Calculated properties

Task: estimate the HSE06 on r²SCAN geometries result for an O atom (bonded to 2 In and 1 Zn; 3.63 Å from the defect) at interstitial H (charge +1; as a hydroxyl; nearest metals In at 2.6 Å, Zn at 2.7 Å, Zn at 2.7 Å, Zn at 2.7 Å and Ga at 3.3 Å) in a-InGaZnO<sub>4</sub> (low density, 5.24 g/cc) (remark: such values missed their lab check; a learned potential made the glass).
Answer: nuclear quadrupole coupling constant C_Q of ¹⁷O 5.56 MHz

Q: What does HSE06 on r²SCAN geometries give for an O atom (bonded to 3 Zn; to 4 Zn without the defect; 1.45 Å from the defect) at interstitial H (charge +1; as a hydroxyl; nearest metals Zn at 2.4 Å, In at 2.5 Å, Zn at 2.6 Å, In at 2.7 Å and Zn at 2.7 Å) in amorphous In-Zn mixed oxide with a molar In-to-Zn ratio of 1:1 (remark: such values missed their lab check; a learned potential made the glass; includes a lasting rearrangement of the glass; the sign means little, as η is near 1)?
A: The nuclear quadrupole coupling constant C_Q of ¹⁷O is 2.49 MHz.

Task: estimate the LAK on r²SCAN geometries result for an O atom (bonded to 3 Ga; 3.12 Å from the defect) at an O vacancy holding one H (charge -1; as H on metal; the missing O was bonded to 4 Ga; nearest metals Ga at 1.9 Å, Ga at 2.1 Å, Ga at 2.2 Å, Ga at 2.3 Å and Ga at 3.2 Å) in non-crystalline Ga<sub>2</sub>O<sub>3</sub> (remark: such values missed their lab check; a learned potential made the glass; metals trap two of the electrons, and in HSE06 such forms are almost never as stable as charge +1).
Answer: nuclear quadrupole coupling constant C_Q of ¹⁷O 5.14 MHz

Q: What does HSE06 on r²SCAN geometries give for an O atom (bonded to 3 Ga; 1.94 Å from the defect) at interstitial H (charge -1; as a hydroxyl; nearest metals Ga at 2.3 Å, Zn at 2.5 Å, Ga at 2.8 Å, Zn at 2.8 Å and Ga at 2.9 Å) in amorphous In-Ga-Zn-O (In:Ga:Zn = 1:3:2) (remark: such values missed their lab check; a learned potential made the glass; metals trap two of the electrons, and in HSE06 such forms are almost never as stable as charge +1; the sign means little, as η is near 1)?
A: The nuclear quadrupole coupling constant C_Q of ¹⁷O is 4.27 MHz.

Task: estimate the r2SCAN meta-GGA result for an O atom (bonded to 3 In; 3.30 Å from the defect) at an O vacancy holding one H (charge +1; as H on metal; the missing O was bonded to 2 In and 1 Ga; nearest metals In at 2.0 Å, In at 2.1 Å, Ga at 2.8 Å, In at 3.1 Å and Ga at 3.2 Å) in amorphous In-Ga mixed oxide with a molar In-to-Ga ratio of 2:1 (remark: such values missed their lab check; a learned potential made the glass; includes a lasting rearrangement of the glass).
Answer: nuclear quadrupole coupling constant C_Q of ¹⁷O 6.40 MHz and EFG asymmetry parameter η 0.28

Q: What does HSE06 on r²SCAN geometries give for an O atom (bonded to 2 In, 1 Ga and 1 Zn; 2.79 Å from the defect) at an O vacancy holding two H (charge +2; as one H on metal and a hydroxyl; the missing O was bonded to 4 In; nearest metals In at 2.1 Å, In at 2.3 Å, In at 2.6 Å, In at 2.6 Å and In at 3.3 Å) in amorphous In-Ga-Zn-O (In:Ga:Zn = 4:2:3) (remark: such values missed their lab check; a learned potential made the glass; the sign means little, as η is near 1)?
A: The nuclear quadrupole coupling constant C_Q of ¹⁷O is -2.59 MHz.

Task: estimate the r2SCAN meta-GGA result for an O atom (bonded to 2 In and 2 Zn at 1.99 to 2.30 Å) in amorphous In-Zn mixed oxide with a molar In-to-Zn ratio of 1:3 (undefected host, quenched structure no. 4) (remark: such values missed their lab check; a learned potential made the glass).
Answer: nuclear quadrupole coupling constant C_Q of ¹⁷O 1.89 MHz and EFG asymmetry parameter η 0.41

Task: estimate the r2SCAN meta-GGA result for an O atom (bonded to 4 In; 2.47 Å from the defect) at an O vacancy (charge +2; the missing O was bonded to 3 In and 1 Zn; nearest metals In at 2.5 Å, In at 2.5 Å, In at 2.6 Å, Zn at 2.7 Å and In at 3.3 Å) in amorphous In-Ga-Zn-O (In:Ga:Zn = 10:1:1) (remark: such values missed their lab check; a learned potential made the glass).
Answer: nuclear quadrupole coupling constant C_Q of ¹⁷O 2.76 MHz and EFG asymmetry parameter η 0.69

Task: estimate the r²SCAN with semicore states result for an O atom (bonded to 1 In and 3 Zn at 2.00 to 2.09 Å) in amorphous In-Ga-Zn-O (In:Ga:Zn = 2:1:2) (undefected host, quenched structure no. 3) (remark: such values missed their lab check; a learned potential made the glass).
Answer: nuclear quadrupole coupling constant C_Q of ¹⁷O 1.47 MHz

Q: What does HSE06 on r²SCAN geometries give for an O atom (bonded to 3 In and 1 Ga; 2.67 Å from the defect) at an O vacancy (charge 0; the missing O was bonded to 1 In and 3 Ga; nearest metals In at 1.5 Å, Ga at 1.6 Å, Ga at 2.7 Å, Ga at 2.7 Å and Ga at 3.1 Å) in amorphous In-Ga mixed oxide with a molar In-to-Ga ratio of 1:1 (remark: such values missed their lab check; a learned potential made the glass; includes a lasting rearrangement of the glass)?
A: The nuclear quadrupole coupling constant C_Q of ¹⁷O is -1.72 MHz.

Task: estimate the r2SCAN meta-GGA result for an O atom (bonded to 4 Zn; 3.39 Å from the defect) at an O vacancy holding one H (charge +1; as H on metal; the missing O was bonded to 2 In and 2 Zn; nearest metals Zn at 2.0 Å, In at 2.3 Å, Zn at 2.4 Å, In at 2.5 Å and Zn at 2.9 Å) in amorphous In-Ga-Zn-O (In:Ga:Zn = 5:1:6) (remark: such values missed their lab check; a learned potential made the glass).
Answer: nuclear quadrupole coupling constant C_Q of ¹⁷O 1.70 MHz and EFG asymmetry parameter η 0.29

Q: What does r2SCAN meta-GGA give for an O atom (bonded to 2 In, 1 Ga and 1 Zn at 1.88 to 2.60 Å) in amorphous In-Ga-Zn-O (In:Ga:Zn = 2:1:1) (undefected host, quenched structure no. 7) (remark: such values missed their lab check; a learned potential made the glass; the sign means little, as η is near 1)?
A: The nuclear quadrupole coupling constant C_Q of ¹⁷O is 2.52 MHz and the EFG asymmetry parameter η is 0.97.